Within LAK on r2SCAN geometries, an O atom (bonded to 1 In, 1 Ga and 2 Zn; 3.20 Å from the defect) at interstitial H (charge -1; as H on metal; nearest metals Ga at 1.6 Å, In at 2.9 Å, Zn at 2.9 Å, In at 3.1 Å and Zn at 3.1 Å) in amorphous InGaZnO4 of low density (4.75 g/cm³) (remark: such values missed their lab check; a learned potential made the glass; the structure isn't a minimum in HSE06; usually not the lowest form at this charge; includes a lasting rearrangement of the glass) is found to have an electric quadrupole coupling constant C_Q of the O-17 nucleus of -2.65 MHz.